Simulation summary

With r2SCAN on HSE06 geometries, we obtain for silicon-site aluminum adjacent to a copper interstitial in alpha-quartz silica (charge -1, spin 1/2, about C2 symmetry, nucleus: O with 2 Si at 1.61 to 1.62 Å, 3.36 Å from the atom with the most spin, mean of 2 alike) (remark: this charge is never the stable one; in a test radical the isotropic part was over 25% off the all-electron value) an isotropic ¹⁷O hyperfine coupling a of -6.93 MHz and an axial ¹⁷O hyperfine coupling b (A∥ = a + 2b) of -0.83 MHz.